First-principles data

dimerized Si(100)-(2×1) slab bearing one NH2 per dimer along one side of the row and one H per dimer along the other, reaction N-H* + MoCl5 → N-MoCl4* + HCl, 1.18 nm² cell, gas at 10 Pa
functional: transition-state theory on HSE06-D3(BJ)//r2SCAN+rVV10
remark: r2SCAN+rVV10 missed its lab check on sticking probabilities; a higher saddle may lie on the way; other bonds change too; the adsorbed by-product has given its proton to another atom; the saddle covers only part of the step; the saddle may be that of another motion
log10 of the reverse rate constant in s⁻¹ (250 °C): 4.8

(101) surface of α-cristobalite SiO2 with an areal chlorine density of 4.9 nm⁻², tetrakis(ethylmethylamido)hafnium adsorbed, 1.63 nm² cell
functional: transition-state theory on optB88-vdW//r2SCAN+rVV10
remark: not checked against measurements
log10 of the rate constant of molecular desorption in s⁻¹ (150 °C): 8.8
log10 of the rate constant of molecular desorption in s⁻¹ (250 °C): 10.8
log10 of the rate constant of molecular desorption in s⁻¹ (350 °C): 12.2
log10 of the rate constant of molecular desorption in s⁻¹ (450 °C): 13.1

TiN(100) (clean surface), Mo(CO)6 adsorbed on a full inhibitor layer of butylphosphonic acid (bound by BuPO3H2 → PC4H10O3* + ½ H2; 5.6 per nm²), less one molecule per cell,, 1.78 nm² cell
functional: r2SCAN+rVV10
remark: not checked against measurements; its electronic state is in doubt
molecular adsorption energy (negative if bound): -0.58 eV

hydroxylated rutile SnO2(110) carrying 4.7 terminal OH per nm² and 4.7 bridging OH per nm², reaction O-H* + Ru(EtCp)2 → O-Ru(EtCp)* + EtCpH (Ru(EtCp)2 = bis(ethylcyclopentadienyl)ruthenium) at a full inhibitor layer of (dimethylamino)trimethylsilane (bound by SiMe3(NMe2) + H* → SiC3H9* + C2H7N; 2.3 per nm²), less one molecule per cell,, 1.29 nm² cell
functional: r2SCAN+rVV10
remark: not checked against measurements; sensitive to the slab's thickness
reaction energy (from the separated reactants to the adsorbed products): 0.55 eV
reaction energy (from the separated reactants to the separated products): 2.13 eV

a-Si3N4 with 4.3 F/nm² and 4.3 NH/nm², reaction Hf(MeCp)2Me(OMe) → Hf(MeCp)2(OMe)* + Me* (opening one of the surface's Si-N bonds; Hf(MeCp)2Me(OMe) = methoxo(methyl)bis(methylcyclopentadienyl)hafnium), 1.16 nm² cell, gas at 10 Pa
functional: transition-state theory on optB88-vdW//r2SCAN+rVV10
remark: r2SCAN+rVV10 missed its lab check on sticking probabilities; its edge-sharing tetrahedra may be unusually reactive; one patch of a glass that a learned potential made; the saddle may be that of another motion; the slab has a lower form; with estimated vibrations
log10 of the rate constant of the reaction from the adsorbed state in s⁻¹ (250 °C): -1.3

Ru (10-10), bare, reaction Ru(EtCp)2 → C14H17Ru* + H* (by C-H scission; Ru(EtCp)2 = bis(ethylcyclopentadienyl)ruthenium) at a full inhibitor layer of aniline (bound by aniline → C6H6N* + ½ H2; 3.3 per nm²), 0.92 nm² cell
functional: r2SCAN+rVV10
remark: not checked against measurements; r2SCAN+rVV10's magnetism here may be an artefact; the inhibitors move aside, over an unknown barrier
transition-state energy (relative to the separated reactants): 1.32 eV
shift of the transition-state energy by the inhibitor (inhibited less uninhibited surface, each at its best site): 4.82 eV
reaction energy (from the separated reactants to the adsorbed products): 0.95 eV

Cu(100) + ½ ML Cl (4-fold hollow, c(2×2)), reaction MoO2Cl2 → MoOCl2* + O*, 1.01 nm² cell
functional: optB88-vdW//r2SCAN+rVV10
remark: r2SCAN+rVV10 missed its lab check on barriers
activation barrier (from the adsorbed state): 2.12 eV
transition-state energy (relative to the separated reactants): 1.64 eV

amorphous Al2O3 with 7.2×10¹⁴ OH/cm², reaction O-H* + MoCl5 → O-MoCl4* + HCl at a full inhibitor layer of octylphosphonic acid (bound by OctPO3H2 → OctPO3H2*; 4.5 per nm²), 1.11 nm² cell, gas at 10 Pa
functional: transition-state theory on r2SCAN+rVV10
remark: not checked against measurements; from a constrained structure, not a true saddle; one patch of a glass that a learned potential made; the reference layer relaxed to a lower form; the slab has a lower form; with estimated vibrations
log10 of the prefactor of the reaction from the adsorbed state in s⁻¹ (400 °C): 10.3
log10 of the rate constant of the reaction from the adsorbed state in s⁻¹ (400 °C): -25.9